Compound  System  Method  Remark  Nuclear quadrupole coupling constant C_Q of ¹⁷O [MHz]
InGaZnO₄ (amorphous)  O atom (bonded to 2 Ga and 2 Zn; to 2 Ga and 1 Zn without the defect; 3.65 Å from the defect) at interstitial H (charge -1; as a hydroxyl; nearest metals Zn at 2.4 Å, Zn at 2.4 Å, Zn at 2.5 Å, In at 2.7 Å and Ga at 2.8 Å)  LAK on r2SCAN geometries  such values missed their lab check; a learned potential made the glass; metals trap two of the electrons, and in HSE06 such forms are almost never as stable as charge +1; includes a lasting rearrangement of the glass  -2.72